Relaxed structures from a DFT study of interstitial Mg at the perfect screw dislocation in BN (F-43m)

They can include metastable forms and reference structures, such as a clean host or a free molecule. Learned potentials proposed many of the starting structures, and made any amorphous part.

The defect in the dipole's cell (B288MgN288), relaxed in r2SCAN:
577
Lattice="13.5706 -12.5353 1.2763 13.1723 12.5353 -1.2763 0 0 10.2107" pbc="T T T"
N 7.911 5.946 -0.528
B 18.268 6.563 -0.452
B 16.788 4.483 -0.365
N 16.787 6.039 -0.377
B 9.398 6.474 -0.413
N 9.402 8.026 -0.364
N 10.885 3.882 -0.339
N 15.319 3.94 -0.305
B 12.359 4.422 -0.306
N 12.355 5.985 -0.315
B 13.826 6.527 -0.303
N 13.82 8.09 -0.265
B 10.871 8.574 -0.275
B 15.286 8.631 -0.269
B 15.327 2.376 -0.239
N 10.867 10.135 -0.174
N 15.267 10.196 -0.184
B 12.311 10.685 -0.12
B 9.502 0.192 -0.005
B 2.738 0.29 0.039
B 25.089 0.233 0.051
N 8.148 -0.389 0.226
N 2.706 1.855 0.18
B 7.046 0.384 0.254
B 4.159 2.398 0.265
N 4.163 3.949 0.356
N 18.488 -4.478 0.471
B 8.08 -1.859 0.464
N 7.133 1.855 0.529
B 22.029 2.328 0.461
N 22.016 3.897 0.497
B 5.647 4.46 0.488
B 20.008 -4.03 0.666
N 20.013 -2.449 0.687
N 20.512 1.853 0.7
B 7.154 6.493 0.687
B 6.577 -3.895 0.755
N 6.572 -2.335 0.807
B 8.658 2.316 0.814
N 8.652 3.874 0.798
B 19.014 4.485 0.776
N 19.018 6.035 0.77
N 5.091 -4.414 0.855
B 17.528 2.417 0.942
N 17.531 3.97 0.884
B 10.14 4.4 0.893
N 10.137 5.959 0.891
B 16.042 6.555 0.93
B 21.512 -1.894 0.953
B 20.422 0.366 0.967
N 16.071 1.861 1.037
N 13.104 3.911 0.989
B 14.574 4.453 0.973
N 14.57 6.015 0.962
B 11.613 6.498 0.953
N 11.61 8.059 0.995
N 16.036 8.116 0.965
B 13.075 8.604 1.033
B 3.55 -1.8 1.093
N 21.522 -0.405 1.134
N 19.06 -0.218 1.146
N 11.657 1.8 1.064
B 13.117 2.345 1.054
N 13.06 10.168 1.12
B 14.511 10.713 1.143
N 14.651 -0.254 1.231
B 11.708 0.227 1.238
B 16.097 0.288 1.162
N 10.283 -0.318 1.32
N 25.843 -0.283 1.285
N 3.494 -0.229 1.266
B 22.873 0.194 1.329
B 0.541 0.262 1.318
B 4.919 0.326 1.346
N 13.234 -2.369 1.428
B 14.686 -1.826 1.375
N 11.861 -10.729 1.489
B 13.319 -10.189 1.484
B 13.258 -3.933 1.527
N 17.679 -2.337 1.538
B 10.289 -1.877 1.503
N 4.907 1.879 1.54
N 13.303 -8.624 1.558
B 14.771 -8.087 1.564
N 14.765 -6.525 1.586
B 11.8 -6.031 1.622
B 16.239 -5.993 1.615
N 11.793 -4.472 1.588
N 16.23 -4.43 1.583
B 17.709 -3.914 1.646
N 22.794 1.784 1.608
B 10.33 -8.119 1.68
N 10.323 -6.559 1.697
N 8.832 -2.418 1.683
B 19.156 -1.829 1.675
B 6.37 2.404 1.73
N 19.225 -6.532 1.801
B 8.828 -3.948 1.758
N 6.397 3.936 1.812
B 7.334 -5.994 1.931
N 7.332 -4.441 1.943
B 21.262 4.445 1.851
N 20.724 -4.489 1.992
B 19.736 2.421 2.046
N 19.765 3.956 1.999
B 7.899 4.421 1.994
N 7.901 5.976 2.011
B 9.391 6.49 2.132
B 18.268 6.565 2.1
B 22.221 -3.971 2.16
B 4.339 -3.89 2.196
N 9.428 1.773 2.23
N 18.262 1.915 2.196
N 10.885 3.883 2.213
N 15.317 3.942 2.246
B 12.36 4.422 2.245
B 16.787 4.487 2.183
N 12.355 5.985 2.236
N 16.787 6.042 2.174
B 13.827 6.527 2.249
N 9.39 8.043 2.176
N 22.21 -2.431 2.255
N 4.318 -2.321 2.283
B 5.784 -1.79 2.251
B 18.249 0.37 2.331
B 10.898 2.314 2.278
B 15.324 2.378 2.306
N 13.821 8.09 2.286
B 10.862 8.58 2.27
B 15.287 8.631 2.283
B 23.671 -1.878 2.39
N 13.866 1.832 2.357
N 10.852 10.139 2.365
N 15.268 10.196 2.368
B 12.304 10.686 2.426
N 12.46 -0.285 2.546
N 5.694 -0.204 2.544
N 16.819 -0.214 2.457
B 9.502 0.192 2.547
B 13.899 0.263 2.482
N 1.297 -0.255 2.55
N 23.643 -0.315 2.554
B 25.078 0.231 2.606
B 2.738 0.291 2.591
N 14.072 -10.705 2.722
N 15.402 -2.341 2.682
B 12.482 -1.852 2.685
B 16.841 -1.81 2.666
N 2.707 1.857 2.733
B 11.094 -10.214 2.832
B 15.528 -10.163 2.755
N 15.517 -8.6 2.834
N 14 -4.45 2.82
B 15.46 -3.91 2.805
N 11.035 -2.397 2.779
N 8.148 -0.387 2.779
B 7.046 0.386 2.805
B 4.16 2.401 2.818
N 11.078 -8.644 2.903
B 12.553 -8.111 2.862
B 16.988 -8.064 2.893
N 12.544 -6.548 2.881
N 16.985 -6.506 2.922
B 14.015 -6.013 2.857
B 11.045 -3.953 2.873
N 4.164 3.956 2.908
B 9.576 -6.03 3.017
B 18.47 -5.987 3.016
N 9.573 -4.482 2.991
N 18.457 -4.426 2.994
B 8.08 -1.859 3.017
B 22.023 2.338 3.014
N 22.015 3.903 3.048
B 5.646 4.475 3.037
N 8.087 -6.535 3.139
N 19.9 -2.324 3.1
N 7.133 1.858 3.08
B 19.937 -3.894 3.167
N 20.5 1.885 3.248
B 7.146 6.532 3.22
B 6.577 -3.895 3.307
N 8.651 3.881 3.343
B 19.014 4.492 3.328
N 19.018 6.039 3.323
N 5.091 -4.413 3.407
N 6.573 -2.334 3.359
B 8.657 2.321 3.362
N 17.53 3.979 3.436
B 10.14 4.405 3.441
N 10.136 5.965 3.437
B 21.412 -1.855 3.488
B 20.375 0.412 3.486
B 17.521 2.435 3.49
N 13.105 3.912 3.541
B 14.573 4.455 3.524
N 14.57 6.017 3.514
B 11.612 6.502 3.501
B 16.042 6.557 3.482
N 11.609 8.062 3.542
N 16.036 8.117 3.518
B 3.55 -1.8 3.645
N 18.96 -0.086 3.592
N 11.657 1.801 3.616
N 16.066 1.875 3.591
B 13.116 2.346 3.605
B 13.074 8.605 3.582
N 21.465 -0.37 3.694
B 16.08 0.307 3.707
N 13.058 10.169 3.667
B 14.51 10.713 3.693
N 25.84 -0.282 3.834
N 3.495 -0.229 3.818
N 14.639 -0.247 3.787
B 11.707 0.228 3.79
B 14.656 -1.821 3.921
N 10.283 -0.318 3.873
B 22.849 0.204 3.89
B 0.54 0.262 3.869
B 4.92 0.327 3.897
N 11.855 -10.731 4.041
B 13.317 -10.19 4.037
N 13.218 -2.368 3.982
N 17.527 -2.306 3.957
B 18.9 -1.622 3.965
N 13.301 -8.625 4.11
B 14.771 -8.087 4.117
N 14.762 -6.524 4.139
N 11.789 -4.472 4.141
N 16.214 -4.424 4.132
B 13.249 -3.934 4.079
B 10.289 -1.877 4.055
N 4.907 1.881 4.091
B 10.33 -8.117 4.232
N 10.322 -6.558 4.25
B 11.798 -6.031 4.175
B 16.235 -5.987 4.167
B 17.679 -3.872 4.158
N 8.833 -2.417 4.236
N 22.79 1.792 4.16
N 19.222 -6.507 4.344
B 8.829 -3.947 4.311
B 6.37 2.407 4.279
N 6.397 3.94 4.359
B 21.266 4.453 4.405
B 7.335 -5.992 4.483
N 7.333 -4.439 4.496
N 20.718 -4.442 4.525
B 7.899 4.426 4.537
B 19.746 2.44 4.597
N 19.768 3.968 4.553
N 7.906 5.975 4.552
B 4.339 -3.889 4.749
B 22.211 -3.946 4.699
B 16.787 4.492 4.738
N 16.787 6.044 4.728
B 9.393 6.493 4.677
B 18.269 6.567 4.654
N 9.399 8.044 4.722
N 22.21 -2.41 4.803
N 4.319 -2.321 4.836
B 5.784 -1.789 4.804
N 9.428 1.774 4.781
N 18.262 1.945 4.754
B 10.898 2.315 4.829
N 10.885 3.884 4.763
N 15.317 3.947 4.8
B 12.359 4.424 4.797
N 12.355 5.987 4.787
B 13.826 6.528 4.801
N 13.82 8.091 4.838
B 10.867 8.582 4.817
B 15.286 8.631 4.835
B 23.666 -1.871 4.93
B 18.249 0.422 4.861
N 13.866 1.837 4.912
B 15.321 2.389 4.859
N 10.862 10.142 4.912
N 15.267 10.196 4.919
N 16.825 -0.192 5.011
B 13.894 0.27 5.034
B 12.308 10.687 4.973
N 1.297 -0.255 5.101
N 12.46 -0.282 5.101
N 23.647 -0.307 5.1
N 5.694 -0.204 5.096
B 9.503 0.193 5.1
B 2.738 0.291 5.143
N 15.386 -2.331 5.233
B 12.478 -1.849 5.239
B 16.823 -1.789 5.174
B 25.08 0.234 5.153
N 14.072 -10.705 5.273
B 15.529 -10.162 5.307
N 11.036 -2.396 5.335
N 8.15 -0.387 5.332
N 2.707 1.857 5.285
B 11.094 -10.211 5.384
N 15.519 -8.598 5.385
B 12.553 -8.11 5.415
B 16.99 -8.06 5.444
N 12.544 -6.547 5.434
B 14.015 -6.013 5.41
N 13.998 -4.448 5.374
B 11.046 -3.952 5.428
B 15.453 -3.908 5.357
B 7.047 0.386 5.356
B 4.16 2.401 5.369
N 11.079 -8.641 5.455
N 16.988 -6.499 5.472
N 9.576 -4.48 5.545
N 18.472 -4.392 5.54
B 19.278 -1.547 5.486
N 4.164 3.954 5.458
B 9.578 -6.027 5.57
B 18.474 -5.965 5.561
B 8.082 -1.858 5.571
N 7.133 1.859 5.63
B 22.04 2.351 5.565
N 22.024 3.912 5.601
B 5.646 4.472 5.585
N 8.089 -6.53 5.692
B 20.008 -3.917 5.779
N 20.531 1.898 5.788
B 7.169 6.491 5.781
B 6.578 -3.893 5.861
N 6.574 -2.334 5.912
B 8.657 2.321 5.912
N 8.652 3.878 5.894
B 19.017 4.495 5.884
N 19.019 6.04 5.878
N 5.092 -4.412 5.96
B 20.468 0.43 6.011
B 17.525 2.445 6.045
N 17.531 3.983 5.993
B 10.139 4.404 5.992
N 10.137 5.963 5.989
B 16.042 6.556 6.037
N 20.15 -2.457 6.051
B 21.527 -1.889 6.147
N 19.072 -0.109 6.081
N 16.068 1.882 6.145
N 13.105 3.912 6.095
B 14.573 4.456 6.08
N 14.57 6.017 6.068
B 11.612 6.501 6.053
N 11.611 8.062 6.095
N 16.036 8.117 6.071
B 13.074 8.605 6.135
B 3.55 -1.8 6.197
B 16.08 0.329 6.244
N 11.659 1.801 6.171
B 13.117 2.347 6.161
N 13.061 10.169 6.22
B 14.511 10.713 6.245
N 21.527 -0.372 6.277
N 14.646 -0.241 6.341
B 11.709 0.23 6.346
N 10.285 -0.317 6.428
N 25.844 -0.281 6.384
N 3.495 -0.23 6.37
B 0.542 0.263 6.42
B 4.919 0.326 6.45
N 13.228 -2.364 6.543
N 17.515 -2.331 6.492
B 14.651 -1.809 6.463
B 22.883 0.21 6.452
N 11.858 -10.728 6.592
B 13.318 -10.189 6.589
B 13.258 -3.932 6.637
B 10.292 -1.876 6.612
N 4.906 1.878 6.643
N 13.303 -8.624 6.662
B 14.771 -8.087 6.669
N 14.764 -6.525 6.691
B 11.802 -6.028 6.729
B 16.237 -5.992 6.718
N 11.795 -4.469 6.696
N 16.216 -4.434 6.684
B 17.67 -3.873 6.691
N 22.805 1.797 6.713
B 10.334 -8.112 6.785
N 10.326 -6.554 6.803
N 8.836 -2.417 6.79
B 6.369 2.403 6.831
N 19.229 -6.517 6.893
B 8.83 -3.946 6.864
N 6.397 3.932 6.912
B 7.336 -5.99 7.037
N 7.334 -4.438 7.05
B 21.27 4.453 6.959
N 20.769 -4.525 7.103
N 19.772 3.962 7.106
B 7.904 4.411 7.096
N 7.915 5.948 7.118
B 19.764 2.431 7.152
B 9.399 6.477 7.238
B 18.269 6.565 7.208
B 22.249 -3.977 7.264
B 4.338 -3.889 7.302
N 9.428 1.773 7.335
N 18.279 1.927 7.29
N 10.885 3.883 7.317
B 16.789 4.487 7.296
N 12.354 5.986 7.341
N 16.788 6.041 7.284
N 9.41 8.027 7.288
N 22.289 -2.432 7.389
N 4.318 -2.321 7.389
B 5.784 -1.789 7.357
B 10.898 2.315 7.383
B 15.326 2.382 7.42
N 15.319 3.943 7.357
B 12.358 4.423 7.351
B 13.825 6.528 7.355
N 13.819 8.091 7.392
B 10.876 8.575 7.378
B 15.286 8.631 7.389
B 23.706 -1.879 7.497
Mg 19.027 -1.685 7.539
N 16.843 -0.199 7.547
B 18.284 0.421 7.451
N 13.871 1.834 7.469
N 10.879 10.137 7.477
N 15.266 10.196 7.473
B 12.317 10.685 7.533
B 16.758 -1.725 7.573
N 5.693 -0.205 7.649
B 13.904 0.268 7.597
N 1.298 -0.255 7.653
N 12.467 -0.282 7.658
N 23.667 -0.309 7.66
B 9.503 0.193 7.653
B 25.09 0.236 7.71
B 2.738 0.29 7.695
N 14.073 -10.704 7.826
N 15.432 -2.333 7.819
B 12.491 -1.848 7.803
N 2.706 1.855 7.837
B 11.1 -10.207 7.938
B 15.529 -10.163 7.859
N 15.519 -8.6 7.938
N 14.015 -4.443 7.931
B 15.485 -3.915 7.92
N 11.043 -2.395 7.891
N 8.149 -0.388 7.885
B 7.046 0.385 7.91
B 4.159 2.397 7.922
N 11.084 -8.637 8.009
B 12.557 -8.107 7.968
B 16.991 -8.065 7.996
N 12.549 -6.543 7.987
N 16.992 -6.507 8.024
B 14.022 -6.01 7.963
B 11.05 -3.95 7.983
N 4.163 3.948 8.012
B 9.58 -6.026 8.124
B 18.481 -5.988 8.111
N 9.577 -4.479 8.098
N 18.5 -4.43 8.108
B 8.081 -1.858 8.123
B 22.039 2.343 8.12
B 5.646 4.46 8.14
N 8.091 -6.53 8.246
N 7.133 1.856 8.184
N 22.024 3.908 8.155
B 20.057 -4.028 8.33
N 20.539 1.882 8.342
B 6.577 -3.894 8.414
B 19.018 4.484 8.439
N 19.019 6.034 8.431
B 7.174 6.459 8.352
N 5.091 -4.413 8.514
N 6.573 -2.334 8.465
B 8.658 2.317 8.469
N 8.653 3.872 8.454
N 17.536 3.965 8.548
B 10.14 4.399 8.549
N 10.138 5.957 8.548
N 20.222 -2.573 8.595
B 20.44 0.398 8.593
B 17.535 2.414 8.616
N 13.104 3.911 8.648
B 14.573 4.454 8.633
N 14.569 6.016 8.621
B 11.613 6.498 8.61
B 16.042 6.556 8.59
N 16.035 8.116 8.624
B 21.559 -1.925 8.682
N 19.045 -0.066 8.685
N 11.658 1.801 8.723
N 16.081 1.86 8.704
B 13.117 2.346 8.715
N 11.612 8.059 8.654
B 13.076 8.604 8.691
B 3.549 -1.8 8.75
N 21.517 -0.404 8.82
B 16.105 0.291 8.836
N 13.062 10.169 8.778
B 14.511 10.713 8.801
N 14.663 -0.251 8.902
N 25.85 -0.281 8.94
N 3.494 -0.23 8.923
B 11.71 0.229 8.899
N 10.284 -0.317 8.979
B 22.875 0.195 8.997
B 0.544 0.263 8.974
B 4.919 0.325 9.003
N 11.863 -10.727 9.146
B 13.32 -10.188 9.142
N 13.248 -2.365 9.1
B 14.699 -1.816 9.058
N 13.305 -8.622 9.215
B 14.774 -8.086 9.222
N 14.769 -6.523 9.244
N 11.798 -4.468 9.248
N 16.247 -4.427 9.243
B 13.266 -3.93 9.192
B 10.291 -1.876 9.164
N 4.906 1.877 9.197
B 10.335 -8.113 9.339
B 11.804 -6.027 9.282
B 16.247 -5.993 9.272
B 17.746 -3.945 9.32
N 8.834 -2.418 9.342
N 17.851 -2.404 9.303
N 22.8 1.787 9.267
N 10.327 -6.554 9.356
B 8.829 -3.947 9.417
B 6.369 2.401 9.386
N 19.23 -6.537 9.454
N 6.397 3.928 9.47
B 21.265 4.444 9.511
B 7.335 -5.993 9.59
N 7.333 -4.44 9.602
B 19.34 -2.265 9.617
N 20.768 -4.566 9.68
B 19.749 2.409 9.712
N 19.769 3.949 9.661
B 7.904 4.406 9.658
B 22.252 -3.997 9.828
B 4.338 -3.89 9.855
N 22.289 -2.447 9.944
N 4.317 -2.321 9.941
B 5.783 -1.79 9.91
N 9.428 1.772 9.889
N 18.282 1.89 9.878
B 10.898 2.314 9.937
B 18.306 0.305 9.989
N 13.869 1.832 10.018
B 23.709 -1.884 10.056
N 16.875 -0.243 10.123
B 13.904 0.263 10.148
N 1.298 -0.255 10.208
N 12.464 -0.284 10.206
N 23.667 -0.314 10.21
N 5.693 -0.205 10.203
B 12.489 -1.852 10.35
N 14.074 -10.705 10.379
B 15.528 -10.164 10.412
N 11.039 -2.396 10.439
N 15.478 -2.345 10.362
B 16.963 -1.821 10.364
B 11.098 -10.212 10.491
N 15.518 -8.602 10.491
B 12.556 -8.109 10.521
N 12.549 -6.545 10.539
B 14.022 -6.01 10.515
N 14.015 -4.446 10.48
B 11.048 -3.952 10.533
B 15.488 -3.91 10.471
N 11.082 -8.641 10.562
B 16.988 -8.07 10.55
N 16.988 -6.516 10.58
B 9.577 -6.029 10.676
B 18.478 -6.017 10.681
N 9.575 -4.481 10.65
N 8.088 -6.535 10.798
